Task: estimate the DFT-LDA result for the (110) surface of MnAl4 (I4/m) (8.8 Å film).
Answer: work function φ 4.26 eV

Task: estimate the r2SCAN meta-GGA result for the (0001) surface of Ir2CuAl4 (R-3m) (13.3 Å film).
Answer: work function φ 3.97 eV

Q: What does DFT-LDA give for a (001) slab of Fe4Co3 (thickness ≈ 10 Å, indexed as {100} in the underlying cubic cell, Ru substituted for the outermost Fe)?
A: The work function φ is 5.16 eV.

Task: estimate the DFT-LDA result for the (100) surface of AuAsTe (C2/m) (5.9 Å thick).
Answer: work function φ 4.49 eV

Task: estimate the DFT (PBEsol) result for the (110) surface of MgRuCoGe (F-43m) (14.6 Å film).
Answer: work function φ 4.30 eV

Task: estimate the optB88-vdW result for the (100) surface of PtNi2Ga (I-4m2) (5.6 Å thick).
Answer: work function φ 4.84 eV

Q: What does HSE06 hybrid DFT give for a (110) slab of Sr2Cu (thickness ≈ 8 Å)?
A: The work function φ is 2.52 eV.

Q: What does HSE06 hybrid DFT give for a (010) slab of IrRh2In3 (thickness ≈ 13 Å, indexed as {110} in the underlying cubic cell, Zn substituted for the outermost In)?
A: The work function φ is 4.68 eV.